DFT results

## Hf<sub>3</sub>Zn [Pm-3m, No. 221]
r²SCAN results
lowest ω<sub>opt</sub>(Γ) (< 0 if imaginary): 123.1 cm-1

## Al<sub>5</sub>PAs<sub>4</sub> [I-4, No. 82]
PBEsol results
lowest ω<sub>opt</sub>(Γ) (< 0 if imaginary): 111.0 cm-1
orientationally averaged electronic relative permittivity ε<sub>r</sub>,∞: 9.267
Tr(κ<sub>L</sub>)/3 at 300 K: 41.72 W m-1 K-1
κ<sub>lat</sub> ⊥ c at 300 K: 42.04 W m-1 K-1
lattice contribution to the c-axis thermal conductivity at 300 K: 41.09 W m-1 K-1
direction-averaged lattice contribution to the thermal conductivity at 300 K with every element isotopically pure: 41.72 W m-1 K-1

## FrCs<sub>4</sub>HBr<sub>4</sub> [I4/m, No. 87], uniaxial [100] strain of +3%
r²SCAN results
lowest ω<sub>opt</sub>(Γ) (< 0 if imaginary): 12.96 cm-1

## TaPt<sub>2</sub> [Immm, No. 71], applied [100]–[010] shear of +2.4%
r²SCAN results
lowest ω<sub>opt</sub>(Γ) (< 0 if imaginary): 104.9 cm-1